Simulation summary

Ag2BiIn5Ni2 [P3m1], gallium at the indium position (6-fold site), on 1 of 15 sublattice sites | GGA-PBEsol | electronic DOS in a window of about ±0.4 eV centered on the Fermi energy: 0.424 states/eV per atom
MgSr4Zn3 [Pmm2] | GGA-PBEsol | electronic DOS in a window of about ±0.4 eV centered on the Fermi energy: 0.927 states/eV per atom
D88 pentatitanium trisilicide, iron at the titanium position (15-fold site), on 1 of 20 sublattice sites | HSE06 | electronic DOS in a window of about ±0.4 eV centered on the Fermi energy: 0.385 states/eV per atom | degree of spin polarisation around EF: 5.03 % | net magnetic moment of the simulation cell (spin only): 3.327 Bohr magnetons | max. atomic spin moment ms: 3.043 Bohr magnetons
C3Si2Ta [Cmc21] | optB86b-vdW | electronic DOS in a window of about ±0.4 eV centered on the Fermi energy: 0.263 states/eV per atom
Ag2Cu7Al3 [Imm2] | HSEsol | electronic DOS in a window of about ±0.4 eV centered on the Fermi energy: 0.230 states/eV per atom
MoSi2-type AlAu2, copper at the aluminum position, on 1 of 9 sublattice sites | HSE06 | electronic DOS in a window of about ±0.4 eV centered on the Fermi energy: 0.207 states/eV per atom
La8Ge3Se5 [R-3m], neutral Ge vacancy, 32-atom cell | r²SCAN | electronic DOS in a window of about ±0.4 eV centered on the Fermi energy: 0.416 states/eV per atom
MgNiSi [P4/nmm], gold at the nickel position, on 1 of 8 sublattice sites | LDA | electronic DOS in a window of about ±0.4 eV centered on the Fermi energy: 0.490 states/eV per atom
FeIrO4 [I41md], cobalt at the iron position, on 1 of 4 sublattice sites | MGGAC (remark: doubtful) | electronic DOS in a window of about ±0.4 eV centered on the Fermi energy: 0.427 states/eV per atom | degree of spin polarisation around EF: 0.31 % | net magnetic moment of the simulation cell (spin only): 0.395 Bohr magnetons | max. atomic spin moment ms: 3.693 Bohr magnetons
In3Ga3AsSb5 [Cm] | SCAN+rVV10 | electronic DOS in a window of about ±0.4 eV centered on the Fermi energy: 0.072 states/eV per atom
GeSi3TiZr [C2221], neutral zirconium vacancy defect, 36 atoms per supercell | HSEsol | electronic DOS in a window of about ±0.4 eV centered on the Fermi energy: 0.337 states/eV per atom
Fe4HfTa [F-43m], zinc at the iron position, on 1 of 16 sublattice sites | r²SCAN | electronic DOS in a window of about ±0.4 eV centered on the Fermi energy: 0.661 states/eV per atom | degree of spin polarisation around EF: 0.31 % | max. atomic spin moment ms: 2.349 Bohr magnetons